Simulation summary

When I at a vacancy trap on the N sublattice of NTa in P-6m2 (I coordination: 6 Ta + 8 N, vacancy E_f included, I ref.: HI with H2 evolved, N ref.: pure element) is calculated with PBEsol on rescaled r²SCAN geometries (remark: not checked against measurements; the small cell strains the trapped impurity, raising its energy), the solution energy (without zero-point energy) is 12.16 eV and the solution energy (with zero-point energy from r2SCAN) is 12.20 eV.